| Compound | Symmetry | Case | Method | Result |
|---|---|---|---|---|
| C₂N₃Nb₆O | Cm | (001) in-plane biaxial strain of -2.4% | PBEsol | lowest zone-center optical phonon frequency (negative if imaginary) 186.4 cm-1 |
| alpha-O | C2/m | at 1.5 GPa | sX-LDA | lowest zone-center optical phonon frequency (negative if imaginary) 147.5 cm-1 |
| ordered Hg₀.₂₅Zn₀.₇₅Te | Amm2 | - | r²SCAN | lowest zone-center optical phonon frequency (negative if imaginary) 22.80 cm-1; mean phonon thermal conductivity κph at a temperature of 300 K 3.004 W/(m K); average lattice thermal conductivity of the isotopically pure crystal at 300 K 3.061 W/(m K) |
| Ag2CdSiSeTe3 | Cm | - | LDA | lowest zone-center optical phonon frequency (negative if imaginary) 29.14 cm-1 |